{"compound": "amorphous Ga-Zn oxide (Ga:Zn = 1:1)", "system": "O atom (neighbours Ga at 1.81 Å (which has 4 O), Zn at 1.91 Å (4 O), Zn at 1.93 Å (4 O); 3.2 Å from the defect) at an O vacancy holding one H (charge +1; as H on metal; the missing O was bonded to 2 Ga and 1 Zn; nearest metals Ga at 1.8 Å, Ga at 1.9 Å, Zn at 2.6 Å, Zn at 2.9 Å and Ga at 3.3 Å)", "method": "HSE06 ΔSCF on r²SCAN geometries", "remark": "not checked against measurements; a learned potential made the glass; without the cell's charged background, about 0.2 eV higher per unit of positive charge", "XPS chemical shift ΔE_b of the O 1s level relative to its mean in the defect-free film [eV]": -0.36}
{"compound": "otherwise H-covered Al0.5Ga0.5N(0001)", "system": "reaction CH3* + H* → CH4(g) (recombinative desorption) at two neighbouring top atoms (Ga-CH3 and Ga-H), H on three top atoms in four, 1.02 nm² cell", "method": "HSE06-D3(BJ)//r²SCAN+rVV10", "remark": "its k-points omit Γ, so the gap may be too wide; one random arrangement of the alloy", "post-reaction slab LUMO (vs. vacuum, any volatile product removed) [eV]": -3.90}
{"compound": "m-HfO2", "system": "copper interstitial neighboring scandium incorporated on the hafnium sublattice, q = -1, S = 1/2, approximately C1 symmetry", "method": "PBEsol on HSE06 geometries", "remark": "this charge is never the stable one", "total copper spin population [electrons]": 0.25, "total hafnium spin population [electrons]": 0.36, "total oxygen spin population [electrons]": 0.38, "total scandium spin population [electrons]": 0.01}
{"compound": "fault into which the 1/2[1 -1 1] APB on (2 3 1) relaxes in CsCl-type OsAl (final fault vector about [0.65 -0.62 0.57])", "method": "PBEsol", "remark": "not checked against measurements; it slid to another displacement vector as it relaxed", "antiphase boundary energy γ_APB [J m⁻²]": 0.493}